At the RPA@r²SCAN level, Cr2CN in Pmma shows an energy relative to the ordered P-6m2 structure of 4.603 meV/atom.

At the vdW-DF level, Li$_2$HfBr$_6$ in P-31m, #162 shows an E$_f$ of -1.86 eV/atom.

According to mBEEF, Cu$_2$GeP$_2$ in I-42d, #122 (at the lattice parameters of Cu$_2$SiP$_2$) has a near-Fermi-level density of states (DOS, window half-width ≈ 0.2 eV) of 0.035 states/eV per atom.

At the optPBE-vdW level, Y$_5$Rh$_2$O$_{12}$ in C2/m, #12 (at 16 GPa) shows a computed electronic band gap of 0.00 eV.

At the PET-OMat-S (machine-learned potential) level, V$_2$CrCu in P4/mmm, #123 (remark: without LO-TO splitting) shows a maximum zone-center phonon frequency (no LO-TO splitting) of 316 cm^-1.

At the DFT (LDA) level, InBr$_2$I in P6$_3$/mmc, #194 (at the lattice parameters of TlBr$_2$I) shows a computed smallest direct gap of 1.518 eV.

According to r²SCAN+D3(BJ), CS2 in Cmce (at 0.5 GPa) has a mean atomic volume of 24.2 Å3/atom.

At the DFT-r2SCAN level, Nb$_2$Mo$_2$CN$_3$ in P3m1, #156 (-2.4% axial strain in the [0001] direction) shows an average lateral strain of 0.701 %.

At the DFT-r2SCAN level, Pt4Co4Ge in I4/mmm shows a lowest optical-branch frequency at the BZ center (negative for an imaginary mode) of 76.28 cm^-1.

According to GFN1-xTB (tight binding), Pb$_3$HgSe$_4$ in P4/mmm, #123 has a lowest optical-branch frequency at the BZ center (negative for an imaginary mode) of 31.40 cm^-1.

According to vdW-DF-cx, IrIn$_2$ in Fddd, #70 (-2.25% axial strain in the [100] direction) has a near-Fermi-level density of states (DOS, window half-width ≈ 0.4 eV) of 0.515 states/eV per atom.

According to DFT-HSE06, La$_2$AsTe in P6$_3$/mmc, #194 (remark: without LO-TO splitting) has a maximum zone-center phonon frequency (no LO-TO splitting) of 177 cm^-1.

At the DFT-HSE06 level, ZnGaF5 in Immm (+3% uniaxial strain along [100]) shows a distance from fluorine to the furthest atom in its first coordination sphere of 1.912 Å and an average lateral strain of -0.631 %.

According to DFT-r2SCAN, Li$_3$GaN$_2$ (lithium gallium nitride) in Ia-3, #206 (-2% biaxial strain parallel to (110)) has a static dielectric constant ε$_0$ of 10.2.

According to DFT-r2SCAN, Zr3Pt2Si4 in C2/m (+0.75% biaxial strain in the (010) plane) has a near-Fermi-level density of states (DOS, window half-width ≈ 0.2 eV) of 0.276 states/eV per atom, an E$_{strained}$ − E$_{unstrained}$ of 1.440 meV/atom and a mean in-plane stress (negative in compression) of 1.754 GPa.

According to HISS, Fe$_5$CoPd$_2$Ni$_2$ in P4/mmm, #123 (-2% biaxial strain parallel to (001)) has a near-Fermi-level density of states (DOS, window half-width ≈ 0.2 eV) of 0.381 states/eV per atom, a spin polarization near E$_F$ of -51.85 % and a largest single-site spin moment (m$_{max}$) of 3.369 μB.

At the DFT-r2SCAN level, Ta$_2$VSnSe$_8$ in P3m1, #156 shows a total magnetic moment per atom of 0.10 Bohr magnetons per atom.

At the DFT-PBEsol level, Pb$_2$RuTaO$_6$ in P4/mmm, #123 shows a mean atomic volume of 12.7 Å3/atom.

According to SevenNet-0 (machine-learned potential), CsScTe$_2$ in P6$_3$/mmc, #194 has a mean atomic volume of 37.1 Å3/atom.

At the DFT-r2SCAN level, Hg$_3$Zn$_4$Te$_7$ in Cm, #8 shows an E$_f$ of -0.40 eV/atom.

According to DFT-PBEsol, Ti3Cu4 in I4/mmm has a total magnetic moment per atom of 0.05 Bohr magnetons per atom.

According to SCAN, CsLuCdS$_3$ in Cmcm, #63 has a mean atomic volume of 27.8 Å3/atom.

At the HISS level, SnReS4 in C2/m (at 6 GPa) shows a computed electronic band gap of 0.00 eV.

At the optB88-vdW level, Ag$_3$VF$_7$ in Cm, #8 shows a total magnetic moment per atom of 0.09 Bohr magnetons per atom.

According to DFT-r2SCAN, Zr$_3$N in P6$_3$22, #182 (at the lattice parameters of Zr$_3$O) (remark: doubtful: the average over energy may be far from the value at the Fermi level itself, and can even change the other way) has a near-Fermi-level density of states (DOS, window half-width ≈ 0.2 eV) of 0.575 states/eV per atom.

At the DFT-r2SCAN level, TiRu$_6$Ge$_6$ in P6/mmm, #191 shows a mean atomic volume of 15.3 Å3/atom.

According to DFT-r2SCAN, Sc$_6$O$_3$N$_2$ in C2/m, #12 has a near-Fermi-level density of states (DOS, window half-width ≈ 0.4 eV) of 0.362 states/eV per atom.

At the DFT-r2SCAN level, hcp Cu in P63/mmc shows a near-Fermi-level density of states (DOS, window half-width ≈ 0.2 eV) of 0.309 states/eV per atom, an average Fermi velocity of 10.44 10⁵ m/s, a G$_{Hill}$ of 53.59 GPa, a polycrystalline Young's modulus (Hill) of 144.7 GPa, an elastic stiffness c11 of 235.8 GPa and an elastic stiffness c12 of 141.7 GPa. In experiments on Cu (Fm-3m), the shear modulus is 46 GPa (298 K, annealed) and the Young's modulus is 117 GPa (bulk material).

According to rev-vdW-DF2, In$_2$Al$_2$Ga$_2$Te$_5$Se in Cm, #8 (+3% axial strain in the [010] direction) has a computed electronic band gap of 0.49 eV.

At the DFT-PBEsol level, Ir$_2$NiCu$_2$Al$_5$ in Cm, #8 (at the lattice parameters of Co$_2$NiCu$_2$Al$_5$) shows a near-Fermi-level density of states (DOS, window half-width ≈ 0.2 eV) of 0.352 states/eV per atom.

At the SevenNet-l3i5 (machine-learned potential) level, ZrNb2WC4 in C2/m shows a mean atomic volume of 11.6 Å3/atom.

According to r²SCAN+rVV10, ScHfNi4Si2 in Amm2 has a mean atomic volume of 13.3 Å3/atom.